Simulation summary

crystal, space group, system, functional, result
Ga₇InSe₅S₃, "P1, #1", "Te-on-S substitution (TeS) (site 3 of 3), 1/6 substitution", r2SCAN+D3(BJ), cell parameter a 3.745 Å; b 6.498 Å; c 16.63 Å; average bond length at the dopant site (3 nearest neighbors) 2.706 Å; volumetric strain based on volume per atom 2.741 %
Ru₃TaB, "Pm3̄m, #221", "neutral native Ta interstitial (Taᵢ), 40 atoms per supercell", SG4, DOS near EF (about ±0.4 eV) 0.394 states/eV per atom
Sn₃NbTaS₇Se₃, "Cm, #8", -, r2SCAN+D3(BJ), volume 23.7 Å³ per atom
Au₄HfSc, "P4/mmm, #123", "(110) facet, 5.0 Å thick layer", PBEsol, E_vac − EF 4.46 eV